the gas-phase ion-pair formation e⁻ + Si(NHSiMe3) → Si⁻ + NHSiMe3⁺ (rearranged) + e⁻; PBE0-D3(BJ)//ωB97X-D3(BJ) (remark: not checked against measurements); thermochemical threshold energy at 0 K 8.74 eV